With PBE+D3(BJ), we obtain for SbNbCl8 (Cmmm) (remark: doubtful) a conduction-band effective mass of 0.96 m_0.
With DFT-LDA, we obtain for GaAlAsSb (Pmm2) a K_0 of 64 GPa.
With PW91, we obtain for Pt3Ga7 (Im-3m) (remark: doubtful) an average DOS within approximately ±0.4 eV of the Fermi level of 0.278 states/eV per atom.
With PET-OMAD-S (machine-learned potential), we obtain for KLiH2S2 (P-4m2) (pressure: 8 GPa) a frequency of the lowest Γ-point optical mode (negative values denote imaginary frequencies) of -491.1 cm⁻¹.
Calculations on Ti2HfCN2 (Imm2) with DFT (PBEsol) yield an E_f of -1.63 eV/atom.
With DFT (PBEsol), we obtain for Cd3ZnSe4 (P2_1) an E_f of -0.58 eV/atom.
With SevenNet-0 (machine-learned potential), we obtain for Sr2HfTiO6 (P4/mmm) an E_f of -3.28 eV/atom.
With PBE+D3(BJ), we obtain for Sb2SSeTe (R3m) (ε_biax = -0.75% in the (0001) plane) a strain-induced change in total energy of 0.928 meV per atom and a direction-averaged in-plane stress σ_ip (positive for tension) of -0.714 GPa.